Calculated properties

Task: estimate the GLLB-SC result for alpha-ZrNBr.
Answer: computed smallest direct gap 3.505 eV

Q: What does HSE06 give for the (11-20) face of Hg2 S4 Se1 Zn3 (No. 160) (slab thickness = 7.9 Å)?
A: The computed smallest direct gap is 2.326 eV.